Calculated properties

Formula	Symmetry	Case	Functional	Remark	Result
NbVMoAl	No. 40	-	GGA-PBEsol	doubtful: the average over energy may be far from the value at the Fermi level itself, and can even change the other way	density of states within about 0.4 eV of the Fermi energy 1.130 states/eV per atom
FeMoCoPt	No. 129	periodic 1/1 multilayer	GGA-PBEsol	-	density of states within about 0.4 eV of the Fermi energy 0.949 states/eV per atom; spin polarization near the Fermi level -12.27 %; highest spin moment of any atom 2.623 Bohr magnetons
ReMoS₂SeTe	No. 156	periodic 1/1 multilayer	LAK	-	density of states within about 0.4 eV of the Fermi energy 0.346 states/eV per atom
Co2PtPdCuSi	Pmm2	3 + 3 superlattice	GGA-PBEsol	-	density of states within about 0.4 eV of the Fermi energy 1.015 states/eV per atom; spin polarization near the Fermi level -58.79 %; highest spin moment of any atom 1.914 Bohr magnetons
V2Cu2AlIn	P4mm	1 + 1 superlattice	optB88-vdW	-	density of states within about 0.4 eV of the Fermi energy 0.589 states/eV per atom
Ag₄PtAu	No. 164	periodic 1/1 multilayer	r²SCAN	-	density of states within about 0.4 eV of the Fermi energy 0.299 states/eV per atom
U₂SbAsSe₂	No. 11	periodic 2/2 multilayer	GGA-PBEsol	-	density of states within about 0.4 eV of the Fermi energy 1.833 states/eV per atom; spin polarization near the Fermi level 81.28 %; highest spin moment of any atom 2.119 Bohr magnetons
rocksalt indium(III) arsenide	-	-	WC	-	density of states within about 0.4 eV of the Fermi energy 0.536 states/eV per atom
Nb₂Co₃Si Laves phase	-	-	WC	-	density of states within about 0.4 eV of the Fermi energy 1.139 states/eV per atom
Sr₂AgMg	No. 11	-	r²SCAN	-	density of states within about 0.4 eV of the Fermi energy 0.757 states/eV per atom
Ta₂WTi	No. 123	-	MS-B86bl	-	density of states within about 0.4 eV of the Fermi energy 1.304 states/eV per atom
molybdenum diarsenide (MoAs₂)	No. 12	-	GGA-PBEsol	-	density of states within about 0.4 eV of the Fermi energy 0.386 states/eV per atom
VWIr₄	No. 10	periodic 1/1 multilayer	GGA-PBEsol	-	density of states within about 0.4 eV of the Fermi energy 0.899 states/eV per atom
YGaSiGe	No. 123	periodic 2/2 multilayer	GGA-PBEsol	-	density of states within about 0.4 eV of the Fermi energy 0.406 states/eV per atom
Hf₃Sn	No. 223	-	BLYP	-	density of states within about 0.4 eV of the Fermi energy 1.140 states/eV per atom
CrFePt6	P4/mmm	1 + 1 superlattice	WC	-	density of states within about 0.4 eV of the Fermi energy 1.131 states/eV per atom; spin polarization near the Fermi level 18.61 %; highest spin moment of any atom 3.341 Bohr magnetons
ScAuCd	P4/mmm	-	OFR2	-	density of states within about 0.4 eV of the Fermi energy 0.499 states/eV per atom
HfVNi2Ge2	Pmm2	1 + 1 superlattice	LAK	-	density of states within about 0.4 eV of the Fermi energy 0.668 states/eV per atom; spin polarization near the Fermi level 16.41 %; highest spin moment of any atom 1.845 Bohr magnetons
MgNbFeCo	No. 129	periodic 1/1 multilayer	mBEEF	-	density of states within about 0.4 eV of the Fermi energy 0.276 states/eV per atom
Li2LaYCu4P4	P-3m1	2 + 2 superlattice	HSE	-	density of states within about 0.4 eV of the Fermi energy 0.046 states/eV per atom
orthorhombic TaNi₃	-	-	r²SCAN	-	density of states within about 0.4 eV of the Fermi energy 0.583 states/eV per atom
Sc₃Hf	No. 11	-	TM	doubtful: the average over energy may be far from the value at the Fermi level itself, and can even change the other way	density of states within about 0.4 eV of the Fermi energy 1.481 states/eV per atom
Nb₄C₃	No. 166	-	r²SCAN	-	density of states within about 0.4 eV of the Fermi energy 0.319 states/eV per atom
MgLa2CN	Cmmm	1 + 1 superlattice	rMGGAC	-	density of states within about 0.4 eV of the Fermi energy 0.425 states/eV per atom
Cr₂Mn₃In	No. 123	-	GGA-PBEsol	-	density of states within about 0.4 eV of the Fermi energy 1.045 states/eV per atom
TaNbB4	P6/mmm	1 + 1 superlattice	BEEF-vdW	-	density of states within about 0.4 eV of the Fermi energy 0.340 states/eV per atom; Voigt–Reuss–Hill shear modulus 204.7 GPa; aggregate Young's modulus Y (VRH) 499.4 GPa; stiffness matrix element C11 598.1 GPa; stiffness matrix element C13 193.2 GPa; stiffness matrix element C33 444.9 GPa
VNiSi	No. 194	-	WC	-	density of states within about 0.4 eV of the Fermi energy 0.982 states/eV per atom
Y₂Pt₄PbGe	No. 187	periodic 2/2 multilayer	optB88-vdW	-	density of states within about 0.4 eV of the Fermi energy 0.468 states/eV per atom
Sc₂Os₃Co	No. 166	-	HSE	-	density of states within about 0.4 eV of the Fermi energy 0.490 states/eV per atom; spin polarization near the Fermi level -23.84 %; highest spin moment of any atom 1.832 Bohr magnetons
Pd3In	Pm-3m	-	OFR2	-	density of states within about 0.4 eV of the Fermi energy 0.758 states/eV per atom
Ti₄NiPt	No. 123	periodic 1/1 multilayer	GGA-PBEsol	-	density of states within about 0.4 eV of the Fermi energy 0.814 states/eV per atom; Voigt–Reuss–Hill shear modulus 68.79 GPa; aggregate Young's modulus Y (VRH) 181.1 GPa; Poisson's ratio ν_H in the Hill approximation 0.316; longitudinal sound speed in the polycrystalline material 5.553 km/s; shear sound speed (polycrystalline) 2.880 km/s
Rh4Ni	I4/mmm	-	GGA-PBEsol	-	density of states within about 0.4 eV of the Fermi energy 1.511 states/eV per atom